1. antifluorite Mg2Si, excess electron self-trapped as a small polaron: DFT-r2SCAN (remark: no self-trapped carrier was found) trapping energy 0.00 eV